Simulation summary

According to DFT-LDA, AuBa2N [R3m] has a hole effective mass m_h* harmonically averaged over directions of 0.719 mₑ. According to HSE06+D3(BJ), ordered PdSe0.75S1.25 [P3m1] has a volume per atom of 17.0 A^3/atom. At the GGA-PBEsol level, Al2Ga3InSb6 [Cm] shows a volume per atom of 29.7 A^3/atom. At the HSE level, GaAuTi [F-43m] shows a volume per atom of 18.4 A^3/atom. According to HSE, TiV5 [C2/m] (remark: doubtful: it relaxed to a cell whose proportions differ from the given one's by over 8%) has a calculated VBM–CBM gap of 0.00 eV. According to HSE, CdPb3SSe3 [Cm] (remark: without LO-TO splitting) has a highest optical phonon frequency at Γ of 197 cm⁻¹. According to GGA-PBEsol, cubic perovskite CsYbCl3 [Pm-3m] (+0.8% uniaxial strain along [110]) (remark: doubtful) has an average high-frequency dielectric constant of 2.911 and a static refractive index n(0) averaged over directions of 1.706. At the r²SCAN+SOC level, Al2Ti2Zr [P4/mbm] shows a density of states within about 0.2 eV of the Fermi energy of 1.000 states/eV per atom. At the HSE level, NbZrCO [P4/mmm] (using the ZrNbCN cell parameters) shows a calculated VBM–CBM gap of 0.00 eV. At the GGA-PBEsol level, ZrCaH6 [Fm-3m] shows a ΔE_f of 0.04 eV per atom. According to r²SCAN+rVV10, ZnTi2Cl4 [C2/m] (at 2 GPa) (remark: doubtful: the k-mesh, or the interpolation on it, may be too coarse; without LO-TO splitting) has a highest optical phonon frequency at Γ of 404 cm⁻¹. At the r²SCAN+rVV10 level, TlCaSeBr [R3m] (remark: without LO-TO splitting) shows a highest optical phonon frequency at Γ of 220 cm⁻¹. According to r²SCAN, Na2TlInBr4 [P2/m] (+3% uniaxial strain along [100]) has a calculated VBM–CBM gap of 2.76 eV. At the GGA-PBEsol level, TiOsTe [F-43m] shows a bulk modulus K of 175 GPa. According to B3LYP, PtYLiSi [F-43m] has a calculated VBM–CBM gap of 1.84 eV. According to HSE, GaSc2Mg [P4/mmm] has a ΔE_f of -0.37 eV per atom.